First-principles data

- β-Mg2Si, substitutional Gd impurity at the Mg site (Gd_Mg), at the defect's most favorable μ limit: r²SCAN with HSE06 band edges (remark: further charges may be stable) formation energy with Fermi level in mid gap 0.90 eV
- SiSe2 (I4/mcm), Mn on Si's site, in the growth that favours it most: r²SCAN+rVV10 with HSE06 band edges (remark: further charges may be stable) formation energy with Fermi level in mid gap 1.22 eV
- ordered Hg0.25Cd0.75Cl2 (R-3m, no. 166), substitutional Mn impurity at the Cd site (Mn_Cd), assuming phase equilibrium with the bulk decomposition products: r²SCAN+rVV10 with HSE06 band edges formation energy with Fermi level in mid gap 0.00 eV
- LaPdSbO6 (P312), Pd on Sb's site, in equilibrium with the phases into which the crystal would decompose: r²SCAN with HSE06 band edges formation energy with Fermi level in mid gap 1.19 eV
- barium hafnium oxide Ba4Hf3O10 (I4/mmm, no. 139), Hf-on-Ba antisite defect (Hf_Ba), Wyck. 4e, frac. coords 0 0 0.3, defect's lowest-energy growth limit: r²SCAN with HSE06 band edges (remark: further charges may be stable) formation energy with Fermi level in mid gap 0.41 eV
- beta-Ge3N4 (P63/m), Al on Ge's site, in equilibrium with the phases into which the crystal would decompose: r²SCAN with HSE06 band edges (remark: further charges may be stable) formation energy with Fermi level in mid gap 0.69 eV
- LN-type TiZnO3, substitutional Al impurity at the Ti site (Al_Ti), at the defect's most favorable μ limit: r²SCAN with HSE06 band edges (remark: further charges may be stable) formation energy with Fermi level in mid gap 0.56 eV
- ordered Sc0.25Al0.75N (Cm, no. 8), Sc-on-Al antisite defect (Sc_Al), 2a site (0.75, 0, 0.42), most favorable growth conditions for the defect: r²SCAN with HSE06 band edges formation energy with Fermi level in mid gap 0.58 eV
- Ba5Bi2O10 (Cc), Cl on O's site, site 4a at 0.45 0.42 0.37, in equilibrium with the phases into which the crystal would decompose: r²SCAN with HSE06 band edges (remark: further charges may be stable) formation energy with Fermi level in mid gap -0.23 eV
- Hf3GeO8 (I-42m, no. 121), substitutional Nb impurity at the Hf site (Nb_Hf), 4d (0, 0.5, 0.25), growth limit minimizing the defect's ΔHf: r²SCAN with HSE06 band edges (remark: further charges may be stable) formation energy with Fermi level in mid gap -0.13 eV
- barium gallium oxide BaGa4O7 (Pmn21, no. 31), substitutional Pr impurity at the Ba site (Pr_Ba), at the defect's most favorable μ limit: r²SCAN with HSE06 band edges formation energy with Fermi level in mid gap 0.02 eV
- barium zirconium nitride BaZrN2 (P4/nmm, no. 129), substitutional vanadium impurity at the Zr site, at the defect's most favorable μ limit: r²SCAN with HSE06 band edges (remark: further charges may be stable) formation energy with Fermi level in mid gap 0.61 eV
- Sc2W3O12 (Pbcn), Cl on O's site, site 8d at 0.17 0.36 0.2, in the growth that favours it most: r²SCAN with HSE06 band edges formation energy with Fermi level in mid gap 0.52 eV
- 1T-SnSe2, substitutional N impurity at the Se site (N_Se), at the defect's most favorable μ limit: r²SCAN+rVV10 with HSE06 band edges formation energy with Fermi level in mid gap 3.38 eV
- lithium niobium oxide Li7NbO6 (R3, no. 146), substitutional W impurity at the Nb site (W_Nb), at the defect's most favorable μ limit: r²SCAN with HSE06 band edges (remark: The perfect crystal gains by a distortion that a defect or a carrier set off in another calculation, so it is probably unstable at 0 K, and these numbers are for the undistorted form) formation energy with Fermi level in mid gap -0.55 eV
- Mg2GeSiN4 (Pmn21, no. 31), substitutional Al impurity at the Ge site (Al_Ge), at the defect's most favorable μ limit: r²SCAN with HSE06 band edges (remark: further charges may be stable) formation energy with Fermi level in mid gap 0.40 eV